α-quartz silicon(IV) oxide, interstitial Li complexed with a B atom occupying a Si lattice site, charge 0, atom: B with 4 O at 1.44 to 1.52 Å and 1 Li at 2.42 Å, part of the defect; HSE06 ΔSCF on r²SCAN geometries (remark: such values missed their lab check, which had only other elements); B 1s XPS chemical shift vs. B on the Si site (q = -1) 1.38 eV